Computed values

| Formula | Case | Theory | Remark | Transition level above valence band of amorphous InGaZnO4 (+4/+3) [eV] | Transition level above valence band of amorphous InGaZnO4 (+3/+2) [eV] |
|---|---|---|---|---|---|
| a Ga vacancy with added 3 H near the interface of amorphous Al2O3 on amorphous InGaZnO4 | 0.4 Å into the amorphous InGaZnO4 from interface 1 | HSE06 hybrid DFT | one site in one model; a metastable level; includes a wider rearrangement of the stack; this method missed its lab check | 2.14 | 1.11 |